Calculated properties

Compound; Case; Functional; Remark; Infrared intensity per cell, sum of the two in-plane polarizations [km/mol]
SiO2(101) (α-cristobalite, 4.9 single silanols/nm²); "band of the Si-O stretch of OH bonded to Si (mixed with the bend of OH bonded to Si; motion of the slab's own bonds; 9 modes per cell) at the reacting site before the step O-SiMe3* + AlCl3 → O-AlCl2* + SiMe3Cl (earlier: SiMe3(NMe2) binds at O-H and loses NMe2 as HNMe2), cell area 1.6 nm²"; DFT (PBEsol); "not checked against measurements; rough, from few k-points"; 840